HSE03 predicts that the (110) facet of Hf3Co2Si4 (space group C2/m, #12) (14.2 Å film) has a work function of 3.72 eV. WC predicts that the (0001) facet of Al3Cr (space group P63/mmc, #194) (9.1 Å film) has a work function of 4.24 eV. r²SCAN+D3(BJ)+SOC predicts that the (0001) surface of Pt3Sn (space group P63/mmc) (6.9 Å film) has a work function of 5.15 eV. r²SCAN+rVV10 gives the (100) surface of Ni5Zn2As (space group I4/mmm) (3.6 Å film) a work function of 4.75 eV.